DFT results

crystal	symmetry	functional	result
tetragonal Co₂TeO₆	P4₂/mnm	r²SCAN+U+rVV10	maximum spin polarization of the current over all directions 0.0 %; largest altermagnetic splitting between spin-up and spin-down bands 0.00 eV; avg. altermagnetic splitting ΔE_avg 0.000 eV
Fe2GeO4	Fd-3m	r²SCAN+rVV10	maximum spin polarization of the current over all directions 0.0 %; largest altermagnetic splitting between spin-up and spin-down bands 0.00 eV; avg. altermagnetic splitting ΔE_avg 0.000 eV; energy by which the lowest altermagnetic ordering is favored over its best non-AM competitor -42.4 meV per magnetic atom
triclinic MnSb₂F₁₂	P1̄	r²SCAN+U+rVV10	maximum spin polarization of the current over all directions 0.0 %; largest altermagnetic splitting between spin-up and spin-down bands 0.00 eV; avg. altermagnetic splitting ΔE_avg 0.000 eV
orthorhombic CsMn₂F₆	Imma	r²SCAN+U	maximum spin polarization of the current over all directions 0.0 %; largest altermagnetic splitting between spin-up and spin-down bands 0.00 eV; avg. altermagnetic splitting ΔE_avg 0.000 eV; energy by which the lowest altermagnetic ordering is favored over its best non-AM competitor -32.5 meV per magnetic atom
monoclinic TaBr₂F₂	Pc	r²SCAN+rVV10	maximum spin polarization of the current over all directions 0.0 %; largest altermagnetic splitting between spin-up and spin-down bands 0.00 eV; avg. altermagnetic splitting ΔE_avg 0.000 eV; energy by which the lowest altermagnetic ordering is favored over its best non-AM competitor -12.0 meV per magnetic atom
LiGd2RuO6	P21/c	r2SCAN	maximum spin polarization of the current over all directions 0.0 %; largest altermagnetic splitting between spin-up and spin-down bands 0.00 eV; avg. altermagnetic splitting ΔE_avg 0.000 eV; energy by which the lowest altermagnetic ordering is favored over its best non-AM competitor -1.1 meV per magnetic atom
trigonal Cs₂TcF₆	P3̄m1	r2SCAN	maximum spin polarization of the current over all directions 0.0 %; largest altermagnetic splitting between spin-up and spin-down bands 0.00 eV; avg. altermagnetic splitting ΔE_avg 0.000 eV
tetragonal Mn₂TlAsTe	P4/mmm	r2SCAN	maximum spin polarization of the current over all directions 0.0 %; largest altermagnetic splitting between spin-up and spin-down bands 0.00 eV; avg. altermagnetic splitting ΔE_avg 0.000 eV; energy by which the lowest altermagnetic ordering is favored over its best non-AM competitor -3.2 meV per magnetic atom